Calculated properties

crystal  symmetry  case  method  remark  result
silver manganese chromium sulfide AgMnCr4S8  F-43m, #216  -  r2SCAN  -  nearest neighbours (Cr–S) 2.38 Å; nearest neighbours (Mn–S) 2.38 Å; nearest neighbours (Ag–S) 2.44 Å
AgIn2PSe2  I-4m2  holes  r²SCAN with spin–orbit coupling  The undoped crystal's own electrons and holes change the coefficient by 10 μV/K or more up to 10¹⁹ per cm³ at 600 K and up to 10¹⁹ at 900 K, and the second set's often at heavier doping and lower temperature too. Those values, of which some even have their sign reversed, hang on the gap, and on giving electrons and holes the same relaxation time. r2SCAN usually makes a gap too narrow. HSE06 gives these bands a gap of 0.81 eV  Seebeck coefficient at 300 K (doping 1e+18 per cm³) 519 μV/K; Seebeck coefficient at 300 K (doping 1e+19 per cm³) 330 μV/K; Seebeck coefficient at 300 K (doping 1e+20 per cm³) 166 μV/K; Seebeck coefficient at 300 K (doping 1e+21 per cm³) 71 μV/K
IrGa2  Cmcm  electrons  HSE06 with spin–orbit coupling  -  Seebeck coefficient at 900 K (doping 1e+18 per cm³) 5 μV/K; Seebeck coefficient at 900 K (doping 1e+19 per cm³) 5 μV/K; Seebeck coefficient at 900 K (doping 1e+20 per cm³) 6 μV/K; Seebeck coefficient at 900 K (doping 1e+21 per cm³) 8 μV/K
CsBrO3  R3m, #160  mobile electrons  r²SCAN with spin–orbit coupling  -  highest power factor over relaxation time (with a coefficient of at least 100 microvolt per K, 300 K) 4.6 ×10¹⁰ W/(m K² s)